Compound & Symmetry & System & Theory & Result \\
\hline
Zn$_{4}$Mg$_{2}$S$_{5}$Te & P3 & Ca$_{Mg}$ center (4-fold site), 1-in-6 replacement & r²SCAN & lattice constant a 6.921 Å; lattice constant c 6.471 Å; mean distance from the doped site to its 4 nearest neighbours 2.665 Å; change in volume per atom 1.866 % \\
MoZr$_{2}$Si$_{2}$ & P4/mbm & - & r²SCAN & formation energy -0.8 eV per atom \\